Calculations on a Ga atom (bonded to 4 O; to 5 O without the defect; 2.52 Å from the defect) at an O vacancy (charge 0; the missing O was bonded to 1 In and 2 Ga; nearest metals In at 1.5 Å, Ga at 1.8 Å, Ga at 2.5 Å, Ga at 3.0 Å and Ga at 3.6 Å) in a-InGaO (In:Ga = 1:1) with LAK on r²SCAN geometries (remark: such values missed their lab check; a learned potential made the glass) yield a ⁷¹Ga NMR quadrupolar coupling parameter C_Q of -30.9 MHz. Calculations on S on O's site next to interstitial H in α-quartz SiO2 (P3221) (charge 0, spin 1/2, about C1 symmetry, nucleus: O with 2 Si at 1.61 Å, 2.57 Å from the atom with the most spin) with DD-PBE0 on HSE06 geometries (remark: this charge is never the stable one) yield an isotropic hyperfine interaction with the oxygen-17 nucleus of -7.61 MHz, a ¹⁷O anisotropic HFCC A_aniso (A∥ = A_iso + 2A_aniso) of -3.21 MHz, a ¹⁷O quadrupole coupling constant of -5.65 MHz and a Voronoi spin population of the atom of 0.017 electrons. Calculations on CHCHCCHCH(a) → CHCHCCHC(a) + H(a) on the Ir(100) facet with RPBE//rev-vdW-DF2 (remark: not checked against measurements) yield a surface reaction energy ΔE, each adsorbate in its own cell of 0.50 eV. With ωB97X-D3(BJ), we obtain for gaseous Mn(OH)(acac) (name: (acetylacetonato)(hydroxo)manganese) a zero-point vibrational energy (ZPVE) of 3.414 eV. With HSE06 on r²SCAN+rVV10 geometries, we obtain for wz-AlN:Zn,Zr with 16.7% Zn and 16.7% Zr as percentages of all cation sites ((0001) film with ε_xx = ε_yy = -3% in the film plane, one Al32Zn8Zr8N48 SQS supercell, all dipoles reversed together via the layered hexagonal structure) (remark: not checked against measurements) an energy barrier for polarization reversal of 505.0 meV per formula unit. Calculations on Mg+Ti co-substituted rocksalt Al0.67Sc0.33N (cation-site fractions: 4.17% Mg, 4.17% Ti) (unstressed, disorder represented by a single Al28Sc16Ti2Mg2N48 quasirandom cell) with DFT-LDA (remark: the same calculation in r2SCAN+rVV10 missed its lab check) yield an energy above the wurtzite phase of -33.3 meV per formula unit. Calculations on Co substituting for Zr (Co(Zr)) in monoclinic O2Zr (charge -2, spin 3/2, about C1 symmetry, nucleus: O with 2 Zr at 1.99 to 2.07 Å and 1 Co at 2.10 Å, 2.1 Å from the atom with the most spin) with HSE yield an integrated p spin density inside the atomic PAW sphere of 0.022 electrons. Calculations on antisite Si on the Hf sublattice (Si(Hf)) in HfO4Si (I41/amd) (net spin moment: 1 μB for charge +1, 0 μB for charge 0) with HSE (remark: the same atoms are lower as another defect) yield a mass-weighted displacement ΔQ between charge states +1 and 0 of 2.50 amu^½ Å and a max. atomic displacement, +1/0 of 0.13 Å. With r²SCAN+rVV10, we obtain for wz-AlN containing Mg and Hf at overall cation-site fractions of 25% and 25%, with the dopants arranged in unbroken columns along [0001] (no applied stress, Al24Mg12Hf12N48 supercell, polarization reversed uniformly by way of the layered hexagonal phase) (remark: not checked against measurements) an energy barrier for polarization reversal of 51.9 meV per formula unit, an energy difference between the reversed and initial states at fixed dopant positions of -1.5 meV per formula unit and a P_s = ΔP/2 along the c axis of 92.6 μC/cm². With HSE06 on r²SCAN geometries, we obtain for an O atom (bonded to 2 In, 1 Ga and 1 Zn; to 3 In and 1 Ga without the defect; 4.00 Å from the defect) at interstitial H (charge +1; as a hydroxyl; nearest metals Zn at 2.5 Å, In at 2.7 Å, In at 2.8 Å, In at 2.8 Å and In at 3.4 Å) in amorphous In-Ga-Zn oxide (In:Ga:Zn = 10:1:1) (remark: such values missed their lab check; a learned potential made the glass) an oxygen-17 quadrupolar coupling C_Q of 3.20 MHz. With r²SCAN molecular dynamics, we obtain for the recoil ejection of ZnCl from the surface of HCl-modified a-InGaZnO4 (6.0 HCl per nm² added to the bare surface) (single trajectory, 4.814 eV kick to the whole ZnCl group along the outward normal (1 Zn-O and 2 Zn-Cl surface bonds, Zn 1.76 Å below the topmost atom), 1.16 nm² cell at 0 K, fragment taken as the kicked atoms with the ligands they carried, less any lost on the way) (remark: may be off, as the trajectory didn't conserve energy well; a learned potential made the glass) a KE_⊥ of the departing fragment at 17.8 fs of 4.23 eV, a KE_⊥ of the departing fragment at 35.8 fs of 3.55 eV, a KE_⊥ of the departing fragment at 55.3 fs of 2.92 eV, a KE_⊥ of the departing fragment at 79.3 fs of 2.16 eV, a KE_⊥ of the departing fragment at 106.3 fs of 1.42 eV and a KE_⊥ of the departing fragment at 139.3 fs of 0.99 eV. With HSE, we obtain for the Mg-O pair (Mg(Si)–O(i)) in beta-N4Si3 (P63/m) (charge -1, spin 1/2, about Cs symmetry, nucleus: N with 2 Si at 1.64 to 1.66 Å and 1 Mg at 1.92 Å, 2.75 Å from the atom with the most spin, mean of 2 alike) an isotropic hyperfine parameter A_iso of ¹⁴N of 0.60 MHz, an axial part b of the ¹⁴N hyperfine interaction (A∥ = a_iso + 2b) of 1.10 MHz, a C_Q(¹⁴N) of 1.54 MHz, a quadrupolar asymmetry parameter η_Q of 0.18, a Voronoi spin population of the atom of 0.017 electrons and an integrated p spin density inside the atomic PAW sphere of 0.012 electrons.